C11H11CdN3O8 in P-1, #2 was studied in r2SCAN+rVV10, where its electron effective mass mn* (density of states) equals 14 m₀, its effective density of states at the conduction band edge at 300 K equals 1.2e+21 cm^-3, its energy separation to the next conduction band equals 0.00 eV, its hole eff. mass equals 28 m₀, its hole density-of-states effective mass equals 12 m₀ and its effective density of states in the valence band at 300 K equals 1.1e+21 cm^-3.
Within r2SCAN, Cs3Nd2HoO6 in C2/m is found to have an electron effective mass mn* (density of states) of 1.1 m₀, an effective density of states at the conduction band edge at 300 K of 3.1e+19 cm^-3, an energy separation to the next conduction band of 0.98 eV, a hole eff. mass of 2.8 m₀, a hole density-of-states effective mass of 7.0 m₀ and an effective density of states in the valence band at 300 K of 4.6e+20 cm^-3.
NaNiZr2F11 in C2/m, #12 was studied in r2SCAN+U, where its electron effective mass mn* (density of states) equals 28 m₀, its effective density of states at the conduction band edge at 300 K equals 3.8e+21 cm^-3, its energy separation to the next conduction band of the same spin equals 0.04 eV, its hole eff. mass equals 21 m₀, its hole density-of-states effective mass equals 16 m₀ and its effective density of states in the valence band at 300 K equals 1.7e+21 cm^-3.
Within r2SCAN, CrAsSe in P213 is found to have an electron effective mass mn* (density of states) of 2.3 m₀, an effective density of states at the conduction band edge at 300 K of 8.6e+19 cm^-3, an energy separation to the next conduction band of the same spin of 0.00 eV, an E_CBM(opposite spin) − E_CBM of 0.39 eV, a hole eff. mass of 0.44 m₀ and a hole density-of-states effective mass of 1.6 m₀.
Within r2SCAN+rVV10, ScSbSe3 in R3m is found to have an electron effective mass mn* (density of states) of 1.4 m₀, an effective density of states at the conduction band edge at 300 K of 4.2e+19 cm^-3, an energy separation to the next conduction band of 0.40 eV, a hole eff. mass of 0.61 m₀, a hole density-of-states effective mass of 1.4 m₀ and an effective density of states in the valence band at 300 K of 4e+19 cm^-3.
YBi3O6 in R-3, #148 was studied in r2SCAN, where its electron effective mass mn* (density of states) equals 1.2 m₀, its effective density of states at the conduction band edge at 300 K equals 3.5e+19 cm^-3, its energy separation to the next conduction band equals 0.36 eV, its hole eff. mass equals 3.2 m₀, its hole density-of-states effective mass equals 6.4 m₀ and its effective density of states in the valence band at 300 K equals 4.1e+20 cm^-3.
Within r2SCAN+rVV10, C10H28N32O8 in P-1, #2 is found to have an electron effective mass mn* (density of states) of 10 m₀, an effective density of states at the conduction band edge at 300 K of 7.9e+20 cm^-3, an energy separation to the next conduction band of 0.00 eV, a hole eff. mass of 14 m₀, a hole density-of-states effective mass of 8.3 m₀ and an effective density of states in the valence band at 300 K of 6e+20 cm^-3.
Within r2SCAN+rVV10, RbNaTlBi in R3m, #160 is found to have an electron effective mass mn* (density of states) of 1.1 m₀, an effective density of states at the conduction band edge at 300 K of 3e+19 cm^-3, an energy separation to the next conduction band of 0.82 eV, a hole eff. mass of 0.54 m₀, a hole density-of-states effective mass of 2.0 m₀ and an effective density of states in the valence band at 300 K of 7.1e+19 cm^-3.
Within r2SCAN+rVV10, RbLi2BiI6 in R-3, #148 is found to have an electron effective mass mn* (density of states) of 3.9 m₀, an effective density of states at the conduction band edge at 300 K of 1.9e+20 cm^-3, an energy separation to the next conduction band of 0.02 eV, a hole eff. mass of 2.4 m₀, a hole density-of-states effective mass of 8.2 m₀ and an effective density of states in the valence band at 300 K of 5.9e+20 cm^-3.
Sr3(SeO3)2I2 in C2, #5 was studied in r2SCAN, where its electron effective mass mn* (density of states) equals 3.9 m₀, its effective density of states at the conduction band edge at 300 K equals 2e+20 cm^-3, its energy separation to the next conduction band equals 0.04 eV, its hole eff. mass equals 2.9 m₀, its hole density-of-states effective mass equals 3.2 m₀ and its effective density of states in the valence band at 300 K equals 1.4e+20 cm^-3.
NpHAt2 in R3m, #160 was studied in r2SCAN+rVV10, where its electron effective mass mn* (density of states) equals 2.9 m₀, its effective density of states at the conduction band edge at 300 K equals 1.2e+20 cm^-3, its energy separation to the next conduction band of the same spin equals 0.00 eV, its hole eff. mass equals 11 m₀, its hole density-of-states effective mass equals 10 m₀ and its effective density of states in the valence band at 300 K equals 8.1e+20 cm^-3.
Within r2SCAN+rVV10, Cs2ReCl6 in Fm-3m, #225 is found to have an electron effective mass mn* (density of states) of 3.4 m₀, an effective density of states at the conduction band edge at 300 K of 1.6e+20 cm^-3, an energy separation to the next conduction band of the same spin of 0.09 eV, a hole eff. mass of 3.0 m₀, a hole density-of-states effective mass of 3.9 m₀ and an effective density of states in the valence band at 300 K of 1.9e+20 cm^-3.
Within r2SCAN, KZnP3O9 in R3 is found to have an electron effective mass mn* (density of states) of 0.53 m₀, an effective density of states at the conduction band edge at 300 K of 9.7e+18 cm^-3, an energy separation to the next conduction band of 2.68 eV, a hole eff. mass of 18 m₀, a hole density-of-states effective mass of 18 m₀ and an effective density of states in the valence band at 300 K of 2e+21 cm^-3.
TlSnPS4 in Pna21, #33 was studied in r2SCAN+rVV10, where its electron effective mass mn* (density of states) equals 0.77 m₀, its effective density of states at the conduction band edge at 300 K equals 1.7e+19 cm^-3, its energy separation to the next conduction band equals 0.00 eV, its hole eff. mass equals 1.5 m₀, its hole density-of-states effective mass equals 1.6 m₀ and its effective density of states in the valence band at 300 K equals 5.1e+19 cm^-3.
C3H12CuN2O9S in P-1, #2 was studied in r2SCAN+rVV10, where its electron effective mass mn* (density of states) equals 12 m₀, its effective density of states at the conduction band edge at 300 K equals 1.1e+21 cm^-3, its energy separation to the next conduction band of the same spin equals 0.02 eV, its E_CBM(opposite spin) − E_CBM equals 2.47 eV, its hole eff. mass equals 25 m₀ and its hole density-of-states effective mass equals 9.9 m₀.
Within r2SCAN+rVV10, C6H10Cl2N2 in C2/c, #15 is found to have an electron effective mass mn* (density of states) of 6.9 m₀, an effective density of states at the conduction band edge at 300 K of 4.6e+20 cm^-3, an energy separation to the next conduction band of 0.04 eV, a hole eff. mass of 3.1 m₀, a hole density-of-states effective mass of 4.6 m₀ and an effective density of states in the valence band at 300 K of 2.5e+20 cm^-3.
C11H10O4 in P-1, #2 was studied in r2SCAN+rVV10, where its electron effective mass mn* (density of states) equals 11 m₀, its effective density of states at the conduction band edge at 300 K equals 9.3e+20 cm^-3, its energy separation to the next conduction band equals 0.09 eV, its hole eff. mass equals 10 m₀, its hole density-of-states effective mass equals 7.8 m₀ and its effective density of states in the valence band at 300 K equals 5.5e+20 cm^-3.
Within r2SCAN+rVV10, CsAgBaBr4 in P21/m, #11 is found to have an electron effective mass mn* (density of states) of 0.40 m₀, an effective density of states at the conduction band edge at 300 K of 6.4e+18 cm^-3, an energy separation to the next conduction band of 1.19 eV, a hole eff. mass of 1.6 m₀, a hole density-of-states effective mass of 3.6 m₀ and an effective density of states in the valence band at 300 K of 1.7e+20 cm^-3.
CsKAuP in P21/m, #11 was studied in r2SCAN+rVV10, where its electron effective mass mn* (density of states) equals 0.42 m₀, its effective density of states at the conduction band edge at 300 K equals 6.9e+18 cm^-3, its energy separation to the next conduction band equals 0.71 eV, its hole eff. mass equals 2.8 m₀, its hole density-of-states effective mass equals 4.3 m₀ and its effective density of states in the valence band at 300 K equals 2.2e+20 cm^-3.
Within r2SCAN, Mn2Ru(CN)6 in P-31m, #162 is found to have an electron effective mass mn* (density of states) of 2.5 m₀, an effective density of states at the conduction band edge at 300 K of 1e+20 cm^-3, an energy separation to the next conduction band of the same spin of 0.17 eV, a hole eff. mass of 2.2 m₀, a hole density-of-states effective mass of 5.8 m₀ and an effective density of states in the valence band at 300 K of 3.5e+20 cm^-3.
ordered W0.5Mo0.5Se2 in P-6m2, #187 was studied in r2SCAN+rVV10, where its electron effective mass mn* (density of states) equals 2.0 m₀, its effective density of states at the conduction band edge at 300 K equals 6.9e+19 cm^-3, its energy separation to the next conduction band equals 0.31 eV, its hole eff. mass equals 0.92 m₀, its hole density-of-states effective mass equals 0.91 m₀ and its effective density of states in the valence band at 300 K equals 2.2e+19 cm^-3.
Within r2SCAN, AlRhNpO6 in P42nm, #102 is found to have an electron effective mass mn* (density of states) of 4.1 m₀, an effective density of states at the conduction band edge at 300 K of 2.1e+20 cm^-3, an energy separation to the next conduction band of the same spin of 0.02 eV, a hole eff. mass of 3.6 m₀, a hole density-of-states effective mass of 4.4 m₀ and an effective density of states in the valence band at 300 K of 2.3e+20 cm^-3.
Within r2SCAN+U, CoMnSeO6 in C2/c is found to have an electron effective mass mn* (density of states) of 0.74 m₀, an effective density of states at the conduction band edge at 300 K of 1.6e+19 cm^-3, an energy separation to the next conduction band of the same spin of 0.77 eV, an E_CBM(opposite spin) − E_CBM of 1.76 eV, a hole eff. mass of 3.3 m₀ and a hole density-of-states effective mass of 3.6 m₀.
Within r2SCAN, LiInSe2 in R-3m, #166 is found to have an electron effective mass mn* (density of states) of 0.89 m₀, an effective density of states at the conduction band edge at 300 K of 2.1e+19 cm^-3, an energy separation to the next conduction band of 2.68 eV, a hole eff. mass of 0.67 m₀, a hole density-of-states effective mass of 3.7 m₀ and an effective density of states in the valence band at 300 K of 1.8e+20 cm^-3.
Within r2SCAN, AcGaF6 in R-3m is found to have an electron effective mass mn* (density of states) of 0.48 m₀, an effective density of states at the conduction band edge at 300 K of 8.4e+18 cm^-3, an energy separation to the next conduction band of 2.94 eV, a hole eff. mass of 2.7 m₀, a hole density-of-states effective mass of 3.5 m₀ and an effective density of states in the valence band at 300 K of 1.6e+20 cm^-3.
KMo2O6F in C2/c was studied in r2SCAN, where its electron effective mass mn* (density of states) equals 7.8 m₀, its effective density of states at the conduction band edge at 300 K equals 5.4e+20 cm^-3, its energy separation to the next conduction band equals 0.05 eV, its hole eff. mass equals 7.0 m₀, its hole density-of-states effective mass equals 8.3 m₀ and its effective density of states in the valence band at 300 K equals 6.1e+20 cm^-3.
Within r2SCAN+rVV10, C20H28S4 in P-1, #2 is found to have an electron effective mass mn* (density of states) of 2.1 m₀, an effective density of states at the conduction band edge at 300 K of 7.5e+19 cm^-3, an energy separation to the next conduction band of 0.99 eV, a hole eff. mass of 1.8 m₀, a hole density-of-states effective mass of 3.4 m₀ and an effective density of states in the valence band at 300 K of 1.5e+20 cm^-3.
SrBiF5 in C2/c, #15 was studied in r2SCAN, where its electron effective mass mn* (density of states) equals 3.0 m₀, its effective density of states at the conduction band edge at 300 K equals 1.3e+20 cm^-3, its energy separation to the next conduction band equals 0.15 eV, its hole eff. mass equals 2.4 m₀, its hole density-of-states effective mass equals 4.3 m₀ and its effective density of states in the valence band at 300 K equals 2.3e+20 cm^-3.
Within r2SCAN, LaAsS in Pnma, #62 is found to have an electron effective mass mn* (density of states) of 1.1 m₀, an effective density of states at the conduction band edge at 300 K of 2.8e+19 cm^-3, an energy separation to the next conduction band of 0.00 eV, a hole eff. mass of 0.48 m₀, a hole density-of-states effective mass of 1.3 m₀ and an effective density of states in the valence band at 300 K of 3.7e+19 cm^-3.
Within r2SCAN, LaTiF7 in P21/c is found to have an electron effective mass mn* (density of states) of 25 m₀, an effective density of states at the conduction band edge at 300 K of 3.2e+21 cm^-3, an energy separation to the next conduction band of 0.00 eV, a hole eff. mass of 15 m₀, a hole density-of-states effective mass of 14 m₀ and an effective density of states in the valence band at 300 K of 1.4e+21 cm^-3.
Within r2SCAN+rVV10, C2H6ClNO4S2 in P21/c is found to have an electron effective mass mn* (density of states) of 3.5 m₀, an effective density of states at the conduction band edge at 300 K of 1.6e+20 cm^-3, an energy separation to the next conduction band of 0.00 eV, a hole eff. mass of 30 m₀, a hole density-of-states effective mass of 19 m₀ and an effective density of states in the valence band at 300 K of 2e+21 cm^-3.
BaNiCr2O8 in R-3 was studied in r2SCAN+U, where its electron effective mass mn* (density of states) equals 15 m₀, its effective density of states at the conduction band edge at 300 K equals 1.4e+21 cm^-3, its energy separation to the next conduction band of the same spin equals 0.00 eV, its E_CBM(opposite spin) − E_CBM equals 0.03 eV, its hole eff. mass equals 4.0 m₀ and its hole density-of-states effective mass equals 8.8 m₀.